Simulation summary

* Si(111) capped by a monolayer of H, one on each topmost Si, etch step (*Si)SiCl3 + HCl(g) → *SiH + SiCl4(g) (HCl breaking the last Si-Si back bond), simulation cell with a 1.15 nm² cross-section parallel to the surface: r2SCAN+rVV10 zero-point correction to the activation barrier (from the adsorbed state) -0.07 eV, zero-point correction to the transition-state energy (relative to the separated reactants) -0.04 eV, zero-point correction to the adsorption energy before reaction 0.03 eV, zero-point correction to the reaction energy (from the separated reactants to the separated products) 0.05 eV